Simulation summary

formula; case; theory; remark; Cu 2p3/2 core-level shift with respect to the substrate line [eV]; Cu 2p3/2 initial-state shift vs. the substrate line [eV]; relaxation contribution to the Cu 2p3/2 chemical shift with respect to the substrate peak [eV]
Cu2O(111) (clean surface); "surface Cu atom (bonded to O, and to Cl of the adsorbate; 0.7 Å below the adsorbate-free surface's top heavy atom) beside reacted SiHCl3 (split into Cl2HSi (on Cu and O) and Cl (on Cu)), coverage 0.81 per nm²"; r2SCAN ΔSCF on r2SCAN+rVV10 geometries; "its lab check passed, but had no case like this; another termination may be more stable; the surface is metastable, as it has a lower form; includes a rearrangement of the slab; other products may be lower; less sure for a transition metal in a compound"; 0.32; 0.14; 0.18